Simulation summary

[HSE06] Ti2NiAs (P21/m, monoclinic), (001) slab, 13.1 Å film (remark: doubtful: it includes the strain energy of another functional's geometry): surface energy = 2.07 J/m²
[DD-r2SCANH+SOC] Cs2LiRhCl6 (P-3m1, trigonal), neutral O interstitial, 30-atom cell: calculated widest gap near the Fermi level = 5.349 eV, calculated gap between filled and empty levels = 5.349 eV
[rev-vdW-DF2] PdAuAg, (100)-oriented slab, about 9 Å thick (on the ordered crystal's own axes), with Cd for the outermost Ag: calculated band gap = 0.00 eV
[LDA] KAuC2 (P4/mmm, tetragonal), neutral C-on-Au antisite, 32-atom cell: net spin moment of the cell = 1 μB, largest spin moment on one atom = 0.279 μB
[HLE17] Pt2NiCuAl6 (P3m1, trigonal), neutral Pt interstitial, 30-atom cell: density of states within about 0.4 eV of the Fermi level = 0.218 states/eV per atom
[PBEsol] CaSc2Pt3 (P4/mmm, tetragonal), (110) slab, 9.2 Å film: surface energy = 1.15 J/m²
[MACE-MPA-0 (machine-learned potential)] ZrPd2Zn2 (P4/mbm, tetragonal): lowest optical phonon at the zone centre (negative if imaginary) = 38.97 cm⁻¹
[LDA] BaTiV2O8 (C2/m), (110) surface, 14.1 Å film: ionization energy = 5.27 eV
[AM05] Ge3C (Imm2, orthorhombic), (010) slab, 11.8 Å film (remark: doubtful: it includes the strain energy of another functional's geometry): surface energy = -0.04 J/m²
[r2SCAN] TiCoSi4 (R-3m, rhombohedral), substitutional Ge impurity at the Si site (6-fold site), 1 in 16: density of states within about 0.4 eV of the Fermi level = 0.312 states/eV per atom
[r2SCAN] Sc2NiAs, (010)-oriented slab, about 9 Å thick (on the ordered crystal's own axes), with Au for the outermost Ni: density of states within about 0.2 eV of the Fermi level = 0.433 states/eV per atom, spin polarisation near the Fermi level = 24.70 %, largest spin moment on one atom = 0.268 μB
[MACE-MPA-0 (machine-learned potential)] VRu3Si2 (P4/mmm, tetragonal), (110) slab, 6.2 Å film: surface energy = 2.02 J/m²
[r2SCAN] MgCd2Se3 (C2/m, monoclinic), substitutional Bi impurity at the Se site (next to 5 Cd and 1 Mg), 1 in 18: lattice constant a = 13.32 Å, lattice constant b = 3.975 Å, lattice constant c = 11.34 Å, mean distance from the doped site to its 6 nearest neighbours = 2.967 Å, change in volume per atom = 2.090 %
[r2SCAN] open-framework Si (Si24), Nb substitutional (site 2 of 3), 1 in 36: lattice constant a = 3.825 Å, lattice constant b = 10.75 Å, lattice constant c = 12.80 Å, mean distance from the doped site to its 4 nearest neighbours = 2.535 Å, change in volume per atom = 1.075 %
[PET-OMat-S (machine-learned potential)] MnCo3Al2 (P4/mmm, tetragonal), (101) slab, 5.4 Å film: surface energy = 2.60 J/m²
[r2SCAN+rVV10] MgZrNi2Bi2 (I-42d, tetragonal), (110) slab, 10.9 Å film: surface energy = 1.45 J/m²
[PBEsol] LiGaO2 (I-42d, tetragonal), neutral O vacancy defect, 32-atom cell, from the pure elements: formation energy = 4.23 eV
[PBEsol] LaRhPdSi2 (I-4m2, tetragonal), (100) slab, 6.2 Å film: surface energy = 1.58 J/m²
[HISS] Hf3Ti2TaN6 (C2/m): calculated band gap = 0.00 eV
[HSE12s] WCoGe2Si2 (P4/mmm, tetragonal), neutral W-on-Ge antisite, 24-atom cell: density of states within about 0.4 eV of the Fermi level = 0.213 states/eV per atom
[N12] CuFeS2 (I-42d, tetragonal) (remark: not the ground state; doubtful): formation energy = -0.23 eV per atom; vs measured: formation enthalpy -190.4 kJ/mol (tetragonal, 298 K)
[MS2] Ir2As2TeSe (P21): volume = 18.5 Å³ per atom
[HSEsol] Ag2PdF4, (010)-oriented slab, about 9 Å thick (on the ordered crystal's own axes), with Cl for the outermost F: calculated smallest direct gap = 3.002 eV
[vdW-DF-C09] La3RuSn (P21/m), (010) surface, 3.6 Å film: density of states within about 0.2 eV of the Fermi level = 1.274 states/eV per atom
[HSE06] Ti2Rh5Si (Pbam, orthorhombic): density of states within about 0.4 eV of the Fermi level = 0.289 states/eV per atom, shear modulus (Hill average) = 116.3 GPa, Young's modulus (Hill average) = 303.0 GPa, Poisson's ratio (Hill average) = 0.303
[r2SCAN+SOC] ordered Sc3In0.5Ga0.5 (P4/mmm, tetragonal), substitutional Si impurity at the Ga site, 1 in 4: substitution energy = -0.15 eV
[AM05] SrMg2SnSi (I4mm, tetragonal), substitutional Ge impurity at the Sn site, 1 in 5 (remark: doubtful: it includes the strain energy of another functional's geometry): substitution energy = -0.12 eV
[rMS-RPBEl] CaNiSi2 (P63/mmc), (11-20) surface, 9.6 Å film: calculated band gap = 0.00 eV
[SevenNet-0 (machine-learned potential)] Y2CS (P63/mmc, hexagonal): shear modulus (Hill average) = 56.69 GPa, Young's modulus (Hill average) = 143.9 GPa, elastic constant C11 = 173.4 GPa, elastic constant C12 = 69.46 GPa, elastic constant C13 = 63.47 GPa, elastic constant C33 = 196.8 GPa
[MACE-MPA-0 (machine-learned potential)] Ca4Pt3Ag (R-3m, rhombohedral): formation energy = -0.77 eV per atom
[r2SCAN+rVV10] Mo3Cu4Al4 (Cm): density of states within about 0.4 eV of the Fermi level = 0.476 states/eV per atom
[r2SCAN] MgNb2S4 (Pnnm, orthorhombic), (001) slab, 6.7 Å film (remark: doubtful: the gap is so narrow that the bands may be crossed or inverted): calculated smallest direct gap = 0.151 eV